Crystal	Space group	Case	Theory	Isotropic ⁷Li hyperfine coupling a [MHz]	Axial ⁷Li hyperfine coupling b (A∥ = a + 2b) [MHz]	Quadrupole coupling eQVzz/h of ⁷Li [MHz]	Net spin on the atom (in its Voronoi cell) [electrons]
α-quartz SiO2	P3_221	lithium-magnesium pair (Li_i–Mg_Si), charge 0, spin 1/2, about C1 symmetry, nucleus: Li with 4 O at 1.87 to 2.07 Å and 1 Mg at 2.60 Å, part of the defect, 4.0 Å from the atom with the most spin	DD-PBE0 on HSE06 geometries	-0.10	0.43	-0.18	0.000
gallium nitride (GaN)	-	tin-lithium pair (Sn_Ga–Li_Ga), charge 0, spin 1/2, about C1 symmetry, nucleus: Li with 4 N at 1.94 to 2.34 Å, part of the defect, 2.34 Å from the atom with the most spin	PBEsol on HSE06 geometries	-4.55	1.88	-0.28	0.019